r2SCAN+rVV10 run on a-WO3, reaction W-O + H2 → W-H + H-O of one molecule with one W-O bond, at one 1.69 Å bond picked as typical, with the attacked W bonded to 5 O, and the leaving O to 1 W, in the product (remark: a learned potential made the glass; its cells are open ones, with large voids; reducing the cations instead may be far more favourable; the attacked bond doesn't fully break) finished: W–O distance (attacked atom to leaving atom) = 1.86 Å, r(W_attacked–H_mol) for the molecule's attacking atom = 1.73 Å, H–H separation between the attacking and transferring atoms of the molecule = 2.33 Å, d(O_leaving–H_transferred) = 0.97 Å